Simulation summary

α-cristobalite SiO2(101) with 4.9 single silanols per nm², band of the skeletal bend at C bonded to three C and N (mixed with the skeletal bend at Mo bonded to three N and O; rock of CH3 bonded to C; the 3rd highest in wavenumber of 3 such; 4 modes per cell) at the reacting site after the step O-H* + Mo(NtBu)2(NMe2)2 → O-Mo(NtBu)2(NMe2)* + HNMe2, 1.6 nm² cell
functional: rev-vdW-DF2
remark: not checked against measurements; the product may have lower forms; less sure, as it couples to atoms that were held
infrared intensity (per cell, field normal to the surface): 9.3 km/mol

hydroxylated monoclinic HfO2(-111) with terminal and bridging OH densities of 2.3 and 2.3 nm⁻² respectively, band of the umbrella of CH3 bonded to C (one mode per cell) at the reacting site after the step O-H* + ZnEt2 → O-ZnEt* + C2H6, lateral cell size 1.3 nm²
functional: PBEsol
remark: not checked against measurements; the product may have lower forms
infrared intensity (per cell, field normal to the surface): 0.6 km/mol

β-Si3N4(0001) with 6.0 NH2 and 6.0 NH per nm², band of the rock of CH3 bonded to N (mixed with the Hf-N stretch of N bonded to two C and Hf; the 4th highest in wavenumber of 4 such; one mode per cell) at the reacting site after the step N-H* + HfCp(NMe2)3 → N-Hf(C5H5)(NMe2)2* + HNMe2, 1.5 nm² cell
functional: PBEsol
remark: not checked against measurements; the product may have lower forms; less sure, as it couples to atoms that were held
infrared intensity (per cell, field normal to the surface): 3.1 km/mol

Si(100)-(2×1), with one H on each dimer atom, band of the symmetric C-H stretch of CH3 bonded to Al (2 modes per cell) at the reacting site after the step Si-H* + AlMe3 → Si-AlMe2* + CH4, 1.2 nm² cell
functional: PBEsol
remark: not checked against measurements; the product may have lower forms; rough, from few k-points
infrared intensity (per cell, summed over both in-plane directions): 3.8 km/mol

hydroxylated α-Al2O3(0001) surface with 15.3 bridging OH groups per nm², band of the antisymmetric C-H stretch of CH3 bonded to C (4 modes per cell) at the reacting site after the step O-H* + Hf(MeCp)2Me(OMe) → O-Hf(MeCp)2(OMe)* + CH4, lateral cell size 1.4 nm²
functional: PBEsol
remark: not checked against measurements; the product may have lower forms
infrared intensity (per cell, field normal to the surface): 17 km/mol

clean Si0.25Ge0.75(001)-2×1, band of the Si-H stretch of SiH3 bonded to Si (the higher in wavenumber of 2 such; one mode per cell) at the reacting site after the step Si2H6(g) → Si2H5* + H* (at the two atoms of one dimer (bare Si and bare Si)), 2.5 nm² cell
functional: rev-vdW-DF2
remark: not checked against measurements; the product may have lower forms
infrared intensity (per cell, field normal to the surface): 4.6 km/mol

clean Si0.5Ge0.5(001)-2×1, band of the Si-H stretch of SiH bonded to two Ge and Si (one mode per cell) at the reacting site after the step SiH4(g) → SiH3* + H* (at the two atoms of one dimer (bare Si and bare Si)), lateral cell size 2.5 nm²
functional: rev-vdW-DF2
remark: not checked against measurements; the product may have lower forms
infrared intensity (per cell, field normal to the surface): 13 km/mol

bare Ru(0001), band of the skeletal bend at N bonded to two C and two Ru (mixed with the skeletal bend at Ru bonded to N and 9 Ru; the 3rd highest in wavenumber of 3 such; one mode per cell) at the reacting site before the step NMe2* + H* → HNMe2 (earlier: HNMe2 dissociates at a bond to H), 1.0 nm² cell
functional: r2SCAN+rVV10
remark: not checked against measurements
infrared intensity (per cell, field normal to the surface): 0.0 km/mol

AlN(10-10) with NH2 and H coadsorbed one per site on all first-layer Al and N atoms respectively, band of the C-H stretch of CH3 bonded to N (the 2nd highest in wavenumber of 3 such; 2 modes per cell) at the reacting site after the step N-H* + Hf(NEtMe)4 → N-Hf(NEtMe)3* + HNEtMe, lateral cell size 0.9 nm²
functional: PBEsol
remark: not checked against measurements; the product may have lower forms; rough, from few k-points
infrared intensity (per cell, summed over both in-plane directions): 25 km/mol

amorphous Ta2O5 with 4.7 OH per nm², band of the O-H stretch of OH bonded to two Ta (the lower in wavenumber of 2 such; one mode per cell), 1.3 nm² cell
functional: rev-vdW-DF2
remark: not checked against measurements; one small patch, and a learned potential made the glass
infrared intensity (per cell, field normal to the surface): 1.7 km/mol